At the RPBE ΔSCF on r2SCAN+rVV10 geometries level, a surface Cu atom (bonded to 7 Cu, and to O of the adsorbate; level with the adsorbate-free surface's top heavy atom; one of 3 alike) beside the adsorbed product of the step MoO2Cl2 → MoO2Cl* + Cl* on pristine copper (110) substrate (θ = 0.93 nm⁻²) (remark: its lab check passed, but had no case like this; not fully relaxed in its magnetic state; the product may have lower forms) shows a binding energy of the Cu 2p3/2 photoemission line (zero at the Fermi level, calibrated using one measured line) of 932.50 eV and a binding energy offset of the copper 2p3/2 photoemission peak from the substrate's own peak of -0.31 eV.
According to rev-vdW-DF2, the reaction Co(tmeda)Cl2(g) + SiH4(g) → Co(s) + CH3N(CH3)CHCHN(CH3)CH3(g) + SiCl2(g) + 3 H2(g) (tmeda: tetramethylethylenediamine) (remark: this method missed its lab check, putting depositions too far uphill) has a ZPE-uncorrected reaction energy (electronic energies only) of 1.45 eV, a Gibbs free energy change at 200 °C for gaseous reactants and products each at 1 bar of -0.90 eV, a Gibbs free energy change at 300 °C for gaseous reactants and products each at 1 bar of -1.31 eV and a Gibbs free energy change at 400 °C for gaseous reactants and products each at 1 bar of -1.72 eV.
According to ωB97M-V//ωB97X-D3(BJ), gaseous Cu(nacnac)(PF3) (name: (N,N'-dimethyl-2,4-pentanediiminato)(trifluorophosphine)copper) has a P(3p) character of the attached electron's orbital at the anion's equilibrium geometry of 63 %, a F(2p) character of the attached electron's orbital at the anion's equilibrium geometry of 20 %, a Cu(3d) character of the attached electron's orbital at the anion's equilibrium geometry of 6 % and a root-mean-square radius of the excess electron's orbital at the optimized anion geometry of 1.8 Å.
According to r2SCAN on r2SCAN+rVV10 geometries, a surface O atom (bonded to 2 Hf, and to Si of the adsorbate; level with the adsorbate-free surface's top heavy atom) beside intact adsorbed SiF4 on bare, unpassivated (-111) surface of the monoclinic polymorph of HfO<sub>2</sub> (θ = 0.76 nm⁻²) (remark: at best metastable, as a reacted form is lower) has an atoms-in-molecules (AIM) charge on O in the ground state of -1.47 e and a Q<sub>Bader</sub> of O (final state, incl. core-hole charge) of -0.85 e.
According to r2SCAN ΔSCF on r2SCAN+rVV10 geometries, a B atom (in BCl; bonded to Cl, and to 4 Ta of the surface) of reacted BCl3 (split into BCl (on Ta) and 2 × Cl (on Ta)) on pristine tantalum (110) substrate (θ = 0.81 nm⁻²) (remark: not checked against measurements; other products may be lower) has a shift in B 1s core ionisation energy (binding energy plus adsorbate-free surface work function) relative to boron attached to 3 Cl in BCl<sub>3</sub> gas of -7.09 eV, a boron 1s chemical shift (initial-state part, relative to boron bonded to 3 Cl in BCl<sub>3</sub> vapour, after adding the work function of the surface without adsorbates) of -2.99 eV and a final-state (FS) term of the B 1s CLS (ref. B bound to 3 Cl in BCl<sub>3</sub> gas, adsorbate-free surface WF added) of -4.10 eV.
At the G0W0@ωB97X-D3(BJ)//ωB97X-D3(BJ) level, gaseous GaMe2(O2CH) (name: (formato)dimethylgallium) shows an ionisation energy of occupied level 1, counted from the highest, degenerate levels grouped of 10.3 eV.
At the PBE0-D3(BJ) on r2SCAN+rVV10 geometries level, the reaction Sr-O + HF → Sr-F + H-O of one molecule with one Sr-O bond in SrTiO<sub>3</sub> (amorphous) (at a representative 2.66 Å Sr–O bond, with the attacked Sr coordinated by 6 O, and the leaving O by 1 Ti and 3 Sr at 96°, 98° and 107° to that bond) (remark: a learned potential made the glass) shows a calculated band gap E<sub>g</sub> at Γ of the pristine host (no molecule present) of 5.25 eV.
According to r2SCAN ΔSCF, an O atom (neighbours Ga at 1.84 Å (which has 4 O), Ga at 1.92 Å (3 O), In at 2.11 Å (5 O); 2.52 Å from the defect) at an O vacancy holding one H (charge -1; as H on metal; the missing O was bonded to 1 In and 2 Ga; nearest metals Ga at 1.8 Å, In at 2.1 Å, Ga at 2.4 Å, In at 3.0 Å and Ga at 3.6 Å) in amorphous In-Ga oxide (In:Ga = 1:2) (remark: not checked against measurements; a learned potential made the glass; it may ionize in a larger cell; metals trap two of the electrons, and in HSE06 such forms are almost never as stable as charge +1; without the cell's charged background, about 0.2 eV higher per unit of positive charge) has an oxygen 1s core-level binding energy minus its mean value in the film without defects of 0.56 eV.
At the r2SCAN+rVV10 level, the etch step (*Ge)2(*GeCl)GeCl + Cl2(g) → (*Ge)(*GeCl)GeCl2 + *GeCl (Cl2 breaking the Ge-Ge back bond) on Cl-terminated Ge(100)-(2×1), one Cl per dimer atom (1.28 nm^2 surface supercell) shows a ZPE correction to the adsorption energy before reaction of 0.01 eV and a zero-point energy correction to the reaction energy, from separated reactants to product of 0.03 eV.
According to r²SCAN, a Si<sub>Al</sub>-V<sub>Al</sub> pair in wurtzite aluminum nitride (net spin moment: 1 μB for charge -1, 0 μB for charge -2, metastable defect configuration for charge -1) has a mass-weighted displacement ΔQ between charge states -1 and -2 of 1.19 amu^½ Å and a maximum displacement of any atom between the q = -1 and q = -2 geometries of 0.13 Å.
According to optB86b-vdW on r2SCAN geometries, vacancy-mediated platinum diffusion in IrAl in Pm-3m (substituting for Al, as a complex with a vacant Al site) (remark: not checked against measurements; may not be converged with the cell's size) has a vacancy–solute binding energy, positive for attraction of -0.28 eV.
According to PBEsol with a finer k-mesh on r2SCAN+rVV10 geometries, a capacitor at V = 0 (film: wurtzite Al<sub>0.67</sub>Sc<sub>0.33</sub>N (0001), both electrodes: TiN (111) with Ti termination) (8 cation planes thick, ordered alloy with zigzag chains of the rarer cation, rock-salt TiN strained to fit the film, single domain, with Y in place of all the outermost cations at its top interface, at the top electrode) (remark: the same calculation in r2SCAN+rVV10 missed its lab check; the electrode is strained by up to 5.6%; an interface reacted; carriers spilled into the film in r2SCAN+rVV10, so barriers and fields reflect a pinned band edge, not the interface; includes any change in the interface's bonding) has a ΔΦ<sub>B</sub> for electrons (P away from electrode − P toward electrode) of -1.54 eV.